Computed values

A complex of substitutional Si on the Sb site and a vacancy on the Sb sublattice in gallium antimonide was studied in HSE06 hybrid DFT (remark: Si_Sb–v_Sb can rearrange into a lower defect; shallow levels aren't counted), where its most positive stable net charge equals 2 e.

Within HSE06 hybrid DFT, a complex of substitutional Sn on the In site and a vacancy on the O sublattice in IGZO in P2/m (an ordered alloy) (remark: shallow levels aren't counted) is found to have a most positive stable net charge of 3 e and a lowest stable net charge of 1 e.